{"compound": "triclinic Hf2TiO5", "space_group": "P-1, No. 2", "method": "r2SCAN+U", "heat of formation [eV per atom]": -3.5}
{"compound": "CaZr5C3", "space_group": "P21/m", "method": "r²SCAN", "heat of formation [eV per atom]": -0.7}
{"compound": "orthorhombic MgTaN2", "space_group": "Pnma, No. 62", "system": "no spin", "method": "r²SCAN", "heat of formation [eV per atom]": -1.3}
{"compound": "rhombohedral Co3CuSb12", "space_group": "R-3, No. 148", "method": "r²SCAN", "heat of formation [eV per atom]": -0.1}
{"compound": "CaNiIn2O5", "space_group": "C2/m", "method": "r2SCAN+U", "heat of formation [eV per atom]": -2.1}
{"compound": "monoclinic AuAl", "space_group": "C2/m, No. 12", "expt.": "AuAl (β): formation enthalpy = -77.4 kJ/mol, or -0.401 eV/atom", "method": "r²SCAN", "heat of formation [eV per atom]": -0.4}
{"compound": "trigonal Nb4Mn6ZnGa", "space_group": "P-3m1, No. 164", "method": "GGA-PBEsol", "heat of formation [eV per atom]": -0.1}
{"compound": "triclinic CuNiF6", "space_group": "P-1, No. 2", "method": "r2SCAN+U", "heat of formation [eV per atom]": -1.7}